Simulation summary

| Compound | System | Functional | Remark | ΔE relative to the polar Pca2_1 film [meV per formula unit] |
|---|---|---|---|---|
| Er-doped, O-deficient tetragonal Hf$_{0.5}$Zr$_{0.5}$O$_2$ (P42/nmc) with Er on 6.25% of cation sites and compensating vacancies on 1.56% of O sites | ε$_{xx}$ = ε$_{yy}$ = +2% referred to the polar phase's (111) plane, this phase's own lowest-energy orientation, one SQS realization, Hf$_{15}$Zr$_{15}$Er$_2$O$_{63}$ | GGA-PBEsol | the same calculation in r2SCAN+rVV10 missed its lab check; the tetragonal cell is distorted, and is tetragonal only on average | 5.4 |